Simulation summary

Task: estimate the DD-RSH-CAM, as a correction to r²SCAN result for the (100) surface plane of calcium aluminum silicon nitride (space group No. 4) (remark: about 0.3 eV more on a face of like energy).
Answer: DD-RSH-CAM ionization energy (IE) of the lowest-energy facet 4.82 eV and depth of the DD-RSH-CAM conduction band minimum below the vacuum level -0.95 eV

Task: estimate the DD-RSH-CAM, as a correction to r²SCAN result for the (110) surface plane of AgCd2AlS4 (space group No. 31).
Answer: DD-RSH-CAM ionization energy (IE) of the lowest-energy facet 7.21 eV and depth of the DD-RSH-CAM conduction band minimum below the vacuum level 3.91 eV